{"formula": "CsO3Br", "sg": "R3m", "xc": "r²SCAN", "atomic volume [Å^3/atom]": 20.2}
{"formula": "Ti-Ta-W compound TiTaW2", "sg": "Imm2", "case": "(010) surface, 6.8 Å thick", "xc": "vdW-DF2", "specific surface energy [J m⁻²]": 2.30}
{"formula": "In8Ga", "sg": "I4/mmm", "xc": "MS-PBEl", "remark": "doubtful: it includes the strain energy of another functional's geometry", "heat of formation [eV/atom]": 0.01}
{"formula": "GaAl2BAs4", "sg": "R3m", "case": "neutral Al vacancy (site 1 of 2), 32-atom cell", "xc": "SOGGA", "remark": "doubtful: the moment doesn't fit the electron count, so bands are partly filled on this k-mesh", "total magnetization of the cell [μ_B]": 0.832, "largest local magnetic moment (spin contribution) [μ_B]": 0.216}
{"formula": "MoNiCu", "sg": "P-6m2", "case": "(11-20) surface, 4.1 Å film", "xc": "LDA", "DOS near E_F (about ±0.2 eV) [states/eV per atom]": 1.355}
{"formula": "Ti-Ni compound Ti3Ni", "sg": "P63/mmc", "xc": "r²SCAN", "DOS near E_F (about ±0.4 eV) [states/eV per atom]": 1.284}
{"formula": "ordered FeSi1.5Ge2.5As1.5P2.5", "sg": "P1", "xc": "HSE", "remark": "doubtful: it includes the strain energy of another functional's geometry", "Fe2Si8As3P5–Fe2Ge8As3P5 mixing energy (P1 endmembers as reference) [meV per atom]": 15.02}
{"formula": "ordered Ba0.0625Sr0.9375", "sg": "P4/mmm", "case": "neutral V_{Sr} (site 3 of 7), 32 atoms/cell", "xc": "r²SCAN", "mean outward NN displacement Δr around the defect [Å]": -0.032, "displacement d_max of the most displaced host atom [Å]": 0.069}
{"formula": "Ba2Y2Ge2O(100) surface", "sg": "I4/mmm", "case": "11.6 Å thick", "xc": "r2SCAN+D3(BJ)", "remark": "doubtful: it includes the strain energy of another functional's geometry", "specific surface energy [J m⁻²]": 1.19}
{"formula": "V3Co4Ga", "sg": "Fmmm", "xc": "r²SCAN", "theoretical density [g/cm3]": 8.001, "mean nearest-neighbour distance [Å]": 2.456, "mean separation ⟨d⟩ between vanadium and its 8 closest neighbors [Å]": 2.489}
{"formula": "Mg3Ag3Zn2", "sg": "P-1", "case": "Pd substituting for Ag (8-fold site), 1 in 12", "xc": "r²SCAN", "remark": "doubtful: it includes the strain energy of another functional's geometry", "ΔE_sub [eV]": -1.13}
{"formula": "ScGeSe3", "sg": "Cmc21", "case": "two-dimensional (2D) nanosheet, layer number N = 1", "xc": "LDA", "WF [eV]": 5.84}
{"formula": "BaThSb2", "sg": "R-3m", "xc": "HISS", "calculated smallest direct gap [eV]": 1.010}
{"formula": "Pt-Cu compound Pt3Cu2", "sg": "P4/m", "case": "(110) surface, 17.2 Å thick", "xc": "r²SCAN", "WF [eV]": 4.92}
{"formula": "YScTa2O8", "sg": "C2", "case": "N substituting for O (site 4 of 4), 1 in 16", "xc": "MACE-MPA-0+D3(BJ) (machine-learned potential)", "ΔE_sub [eV]": 4.83}
{"formula": "Ti-Co compound TiCo", "sg": "Pnma", "case": "neutral V_{Ti}, 32-site supercell, μ_Co at the Co-rich limit", "xc": "r2SCAN+rVV10", "formation enthalpy [eV]": 2.72}
{"formula": "ordered BaSe0.5Te0.5(11-20) surface", "sg": "R-3m", "case": "19.0 Å thick", "xc": "LDA", "calculated bandgap [eV]": 1.34}
{"formula": "Mg-Zn-Ga compound MgZn6Ga2", "sg": "Immm", "case": "neutral Ga_{i}, 27-atom supercell, elemental reference states", "xc": "vdW-DF-C09", "remark": "doubtful: it includes the strain energy of another functional's geometry", "formation enthalpy [eV]": 0.29}
{"formula": "ordered Mg0.25Cd0.25Hg0.5Se", "sg": "I-42m", "xc": "r²SCAN", "length of lattice vector a [Å]": 6.130, "c lattice constant [Å]": 12.14}
{"formula": "Fe-Ga compound Fe6Ga", "sg": "R-3m", "xc": "GGA-PBEsol", "atomic volume [Å^3/atom]": 11.2}
{"formula": "ErOF", "sg": "R-3m", "xc": "HSE", "net magnetic moment μ [μB/atom]": 1.00}
{"formula": "cesium sodium copper sulfide CsNa2CuS2", "sg": "I4/mmm", "xc": "SevenNet-0 (machine-learned potential)", "min. optical phonon freq. at Γ (imag. as negative) [cm^-1]": 34.55}
{"formula": "In5GaAs2Sb4", "sg": "C2", "case": "(100) surface, 20.1 Å film", "xc": "HISS", "E_vac − E_VBM [eV]": 5.06}
{"formula": "Sc6CN2", "case": "film, in (100) orientation,, ~14 Å thick, indexed on the ordered crystal's axes", "xc": "GGA-PBEsol", "DOS near E_F (about ±0.2 eV) [states/eV per atom]": 0.716}